Relaxed structures from a DFT study of an adlayer of OH on Al/Cu-terminated θ-CuAl2(101)

They can include metastable forms and reference structures, such as a clean host or a free molecule. Learned potentials proposed many of the starting structures, and made any amorphous part.

A slab (Al48Cu24H17O17), relaxed in rev-vdW-DF2 with the first 30 atoms held:
106
Lattice="12.0884 0 0 -3.0221 11.6434 0 0 0 22.5" pbc="T T F"
Al 3.979 2.763 6
Al 10.023 2.763 6
Al 0.957 6.644 6
Al 7.001 6.644 6
Al -2.065 10.525 6
Al 3.979 10.525 6
Cu 0 1.254 6.348
Cu 6.044 1.254 6.348
Cu 3.022 5.135 6.348
Cu 9.066 5.135 6.348
Cu 0 9.016 6.348
Cu 6.044 9.016 6.348
Al 0.957 3.626 6.696
Al 7.001 3.626 6.696
Al 3.979 7.507 6.696
Al 10.023 7.507 6.696
Al 0.957 11.388 6.696
Al 7.001 11.388 6.696
Al 2.065 1.235 7.896
Al 8.11 1.235 7.896
Al -0.957 5.116 7.896
Al 5.088 5.116 7.896
Al 2.065 8.997 7.896
Al 8.11 8.997 7.896
Cu 3.022 3.607 8.244
Cu 9.066 3.607 8.244
Cu 0 7.488 8.244
Cu 6.044 7.488 8.244
Cu 3.022 11.369 8.244
Cu 9.066 11.369 8.244
Al 1.906 5.908 8.449
Al 5.067 2.122 8.513
Al 7.936 5.904 8.456
Al -0.993 9.867 8.575
Al 5.065 9.893 8.558
Al 11.124 2.147 8.735
Al 3.949 7.507 9.447
Al 9.995 7.513 9.475
Al 7.04 11.355 9.69
Al 1.078 3.598 9.825
Al 6.95 3.638 9.846
Al 1.021 11.297 9.753
Cu 2.974 1.994 10.161
Cu -0.103 5.936 10.187
Cu 5.915 5.916 10.248
Cu 2.936 9.661 10.218
Al 7.078 0.418 10.368
Al 3.537 4.964 10.351
Al 9.529 4.968 10.419
Cu 8.994 9.659 10.423
Cu 9.153 2.417 10.49
Al 0.926 8.241 10.504
Al 6.996 8.157 10.453
Al 1.206 0.163 10.569
Al 5.2 1.996 11.216
Cu -0.629 4.054 11.553
Cu 9.023 7.335 11.687
Cu 3.075 7.566 11.681
Cu 8.949 0.416 11.828
Cu 3.455 0.461 12.012
Cu 5.256 4.257 11.966
Al 4.533 9.977 11.995
O 0.389 0.923 12.057
O 0.266 8.873 12.123
O 6.115 8.938 12.121
Al 10.836 1.684 12.232
Al 1.358 5.825 12.212
Al -1.528 9.244 12.281
Al 7.292 5.735 12.407
Al 7.491 10.334 12.395
Al 3.029 3.386 12.527
Al 7.488 2.536 12.585
H 1.076 1.347 12.669
H 6.143 8.178 12.787
Al -1.574 6.065 12.969
H 0.128 7.568 12.992
Al 1.841 9.6 13.022
Al 4.425 6.231 13.209
O 2.45 1.902 13.373
O -0.687 2.927 13.357
O 7.802 4.219 13.386
O 1.959 4.601 13.478
O 0.122 6.661 13.46
O 3.545 10.266 13.515
O 0.931 11.025 13.611
O 6.235 6.785 13.674
H 3.614 11.215 13.823
H 10.844 3.518 13.914
O -1.459 9.855 13.933
H 0.032 10.742 13.946
O 7.102 1.461 13.965
H 8.6 4.383 13.972
O 7.883 10.007 14.099
H 2.386 5.073 14.239
H 2.44 1.812 14.341
H -2.36 10.014 14.297
O 10.064 5.06 14.404
H 6.585 7.124 14.522
H 1.036 7.818 14.585
O 1.793 8.457 14.6
H 6.542 1.864 14.652
H 2.588 7.848 14.721
H 7.451 10.639 14.698
O 3.595 6.371 14.832
H 10.392 5.324 15.278
H 4.053 6.153 15.661

A slab (Al48Cu24H17O17), relaxed in rev-vdW-DF2 with the first 30 atoms held:
106
Lattice="12.0884 0 0 -3.0221 11.6434 0 0 0 22.5" pbc="T T F"
Al 3.979 2.763 6
Al 10.023 2.763 6
Al 0.957 6.644 6
Al 7.001 6.644 6
Al -2.065 10.525 6
Al 3.979 10.525 6
Cu 0 1.254 6.348
Cu 6.044 1.254 6.348
Cu 3.022 5.135 6.348
Cu 9.066 5.135 6.348
Cu 0 9.016 6.348
Cu 6.044 9.016 6.348
Al 0.957 3.626 6.696
Al 7.001 3.626 6.696
Al 3.979 7.507 6.696
Al 10.023 7.507 6.696
Al 0.957 11.388 6.696
Al 7.001 11.388 6.696
Al 2.065 1.235 7.896
Al 8.11 1.235 7.896
Al -0.957 5.116 7.896
Al 5.088 5.116 7.896
Al 2.065 8.997 7.896
Al 8.11 8.997 7.896
Cu 3.022 3.607 8.244
Cu 9.066 3.607 8.244
Cu 0 7.488 8.244
Cu 6.044 7.488 8.244
Cu 3.022 11.369 8.244
Cu 9.066 11.369 8.244
Al 1.879 5.888 8.47
Al 7.932 5.876 8.465
Al 5.051 2.114 8.632
Al -1.015 9.863 8.611
Al 5.026 9.871 8.57
Al 11.117 2.156 8.656
Al 9.965 7.494 9.443
Al 3.936 7.5 9.481
Al 6.983 11.368 9.615
Al 1.016 11.3 9.658
Al 6.952 3.633 9.785
Al 1.034 3.582 9.89
Cu 2.987 1.946 10.246
Cu 8.968 9.736 10.245
Cu 8.998 2.283 10.325
Al 3.529 4.92 10.338
Cu 5.839 5.878 10.31
Cu -0.118 5.966 10.257
Cu 3.004 9.719 10.348
Al 0.902 0.444 10.403
Al 6.949 0.505 10.397
Al 9.659 4.778 10.438
Al 1.104 8.146 10.425
Al 7.215 7.957 10.492
Cu 8.949 0.402 11.749
Cu 9.293 7 11.685
Al 4.928 1.439 11.83
Cu 5.245 3.871 11.78
Cu 3.2 7.681 11.794
Cu -0.206 11.602 11.804
Cu -0.407 4.32 11.856
O 0.173 8.87 11.891
O 0.137 1.023 11.995
Al 4.831 9.886 11.974
Al 10.68 1.98 12.102
Al -1.663 9.171 12.07
Al 7.428 5.541 12.241
O 6.428 8.881 12.152
Al 7.654 10.459 12.266
Al 2.721 3.213 12.406
Al 1.487 6.006 12.422
Al 7.401 2.498 12.507
H 0.865 1.352 12.647
H 0.315 8.199 12.611
H 6.46 8.149 12.846
Al 4.618 6.143 12.986
Al 2.333 9.902 12.998
O 1.592 11.631 13.138
O -1.217 10.47 13.235
Al -1.309 6.306 13.337
O 11.271 3.016 13.437
O 7.849 4.119 13.392
O 2.066 1.926 13.508
O 2.091 4.606 13.471
O 6.413 6.612 13.513
O 4.04 10.309 13.619
H -2.014 10.828 13.689
O 0.4 6.868 13.767
O 7.378 1.378 13.931
O 8.245 10.361 13.933
H 4.195 11.277 13.858
H 4.117 0.164 13.964
H 10.75 3.631 14.003
H 8.642 4.302 13.956
H 2.804 4.926 14.137
H 1.556 2.311 14.246
H 0.811 7.685 14.236
O 1.597 9.072 14.414
H 6.609 6.57 14.469
O 10.143 5.242 14.64
O 4.145 5.555 14.641
H 7.688 10.803 14.593
H 7.527 1.777 14.804
H 4.692 4.838 15.006
H 2.294 8.876 15.064
H 10.512 5.289 15.537
